Simulation summary

[r2SCANh] GdSn22TaO48 (space group Cmm2, #35): E_f = -1.98 eV per atom
[DFT (r2SCAN)] Pd4Pb (space group I4/m): shear elastic modulus = 31 GPa, E = 88 GPa
[DFT (r2SCAN)] SrMn3InAl7Te16 (space group P1, #1): magnetic moment per atom = 0.00 Bohr magnetons per atom
[hybrid DFT (HSE06)] CuZnRhO3 (space group R3m): E_f = -1.05 eV per atom
[DFT (r2SCAN)] ordered Zr1.5Ti1.5W2Te1.5Se6.5S2 (space group P3, #143): magnetic moment per atom = 0.00 Bohr magnetons per atom
[r2SCAN+rVV10] PbGaF7 (space group P21/c): energy separation to the next conduction band at the CBM = 1.00 eV, smallest separation ΔE_min to the next band for near-edge hole states = 0.00 eV, minimum eigenvalue of the hole effective-mass tensor = 12.80 mₑ, hole effective mass in the heaviest direction = 49.31 mₑ, energy separation between the VBM and the opposite-spin valence band edge = 0.00 eV, energy separation between the highest and second-highest valence bands at the VBM k-point = 0.01 eV
[hybrid DFT (HSE06)] ZnGaSnAs3 (space group Imm2): computed bandgap energy = 0.61 eV
[DFT (r2SCAN)] KNbN2 (space group Pna2_1, #33): density = 3.60 g/cm3, E_compound − E_competing phases = -236 meV per atom, cohesive energy = 5.22 eV per atom
[DFT (r2SCAN)] HfTa2C3 (space group P6_3/mcm, #193), copper dissolved at low concentration: E_sol(Cu) = 2.84 eV, Cu dissolution enthalpy under solute-saturated conditions = 2.84 eV, misfit volume of Cu = 9.2 Å³, ΔH_sol(saturation) − ΔH_sol(elemental reference) = 0.00 eV
[DFT (r2SCAN)] Na3Ti14N18 (space group P-31m, #162): cell volume per atom = 10.2 Å³/atom
[hybrid DFT (HSE06)] Ca2As2O7 (space group Pnma, #62): computed smallest direct band-gap energy E_g,dir = 5.66 eV, computed band gap with SOC = 5.66 eV
[DFT (PBEsol)] Mg13Cd4Al12(100) surface (space group I-43m, #217): surface energy σ = 0.77 J/m^2